Computed values

Br$_6$In$_3$K$_2$Rb (C2/m)
functional: r2SCAN+rVV10
formation enthalpy: -1.31 eV atom⁻¹

Ag4GaAl3 (C2/m)
functional: r²SCAN
formation enthalpy: 0.00 eV atom⁻¹

LaGaGe (P3m1)
functional: r²SCAN
formation enthalpy: -0.86 eV atom⁻¹

Tl<sub>3</sub>CeSc<sub>2</sub>S<sub>6</sub> (C2/m, #12)
functional: r2SCAN+rVV10
formation enthalpy: -1.61 eV atom⁻¹

CuCrHfS4 (P2/m)
functional: r²SCAN
formation enthalpy: -1.17 eV atom⁻¹

C<sub>6</sub>H<sub>8</sub>FeKN<sub>3</sub>O<sub>10</sub> (P2/c, #13)
functional: r2SCAN+U+rVV10
formation enthalpy: -0.97 eV atom⁻¹

V<sub>12</sub>RuSi<sub>3</sub> (Pmmm, #47)
functional: r²SCAN
formation enthalpy: -0.46 eV atom⁻¹

BaLaCuTeSeS (Pnma, #62)
functional: r2SCAN+rVV10
formation enthalpy: -1.75 eV atom⁻¹

RuBi4Cl2 (I4/m)
functional: r2SCAN+rVV10
formation enthalpy: -0.47 eV atom⁻¹

Ac2MgCoO6 (Fm-3m)
functional: r2SCAN+U
formation enthalpy: -2.88 eV atom⁻¹

BaY<sub>4</sub>Si<sub>5</sub>O<sub>17</sub> (P2<sub>1</sub>/m, #11)
functional: r²SCAN
formation enthalpy: -3.47 eV atom⁻¹

C<sub>22</sub>H<sub>14</sub>Br<sub>2</sub>O<sub>2</sub> (P-1, #2)
functional: r2SCAN+rVV10
formation enthalpy: -0.05 eV atom⁻¹

Y7Rh2Te2 (Imm2)
functional: r²SCAN
formation enthalpy: -0.96 eV atom⁻¹

Hf<sub>8</sub>In<sub>2</sub>C<sub>3</sub>N<sub>3</sub> (P-3m1, #164)
functional: r²SCAN
formation enthalpy: -1.24 eV atom⁻¹

YPd<sub>4</sub>Ga<sub>6</sub> (P-6m2, #187)
functional: r²SCAN
formation enthalpy: -0.64 eV atom⁻¹

SrPbHgO2Cl2 (Cm)
functional: r²SCAN
formation enthalpy: -1.76 eV atom⁻¹

Na<sub>4</sub>Sc<sub>3</sub>InS<sub>8</sub> (R-3m, #166)
functional: r²SCAN
formation enthalpy: -1.78 eV atom⁻¹

La<sub>2</sub>Pd<sub>3</sub>Zn<sub>2</sub> (Cmcm, #63)
functional: r²SCAN
formation enthalpy: -0.75 eV atom⁻¹

Sc<sub>6</sub>ZnP<sub>2</sub> (P-62m, #189)
functional: r²SCAN
formation enthalpy: -0.82 eV atom⁻¹

SnS (Fddd, #70)
functional: r2SCAN+rVV10
formation enthalpy: -0.46 eV atom⁻¹
measured: SnS (Pnma): formation enthalpy = -100 kJ/mol (298 K)

TbCo2B2 (I4/mmm)
functional: r²SCAN
formation enthalpy: -0.53 eV atom⁻¹

PdSeBr<sub>2</sub> (P-1, #2)
functional: r2SCAN+rVV10
formation enthalpy: -0.34 eV atom⁻¹

Ni2N (P4/mmm)
functional: r²SCAN
formation enthalpy: 0.09 eV atom⁻¹

Zr<sub>3</sub>Co<sub>2</sub>In<sub>7</sub> (Cmmm, #65)
functional: r²SCAN
formation enthalpy: -0.20 eV atom⁻¹